Calculations on the recoil ejection of AlCl2 from the surface of initially bare Al(110), then modified (added Cl: 8.9 per nm²) (kick along the outward normal to the group AlCl2 as a whole, which has 2 Al-Cl bonds to the surface and whose Al lies 1.66 Å below the highest atom, 0.90 nm² cell at 0 K, one trajectory after a recoil of 3.123 eV, the departing fragment being the kicked atoms with any ligands that hung on them, less any that have broken away) with r2SCAN molecular dynamics (remark: may be off, as the trajectory didn't conserve energy well) yield a kinetic energy of the departing fragment along the normal (at 251.86 fs) of 0.56 eV, a kinetic energy of the departing fragment along the normal (at 318.06 fs) of 0.09 eV and a kinetic energy of the departing fragment along the normal (at 582.97 fs) of 0.02 eV.